According to r²SCAN, the (010) surface of wolframite-type ScNbO4 (P2/c) (17.0 Å film) has an ionization potential of 7.32 eV.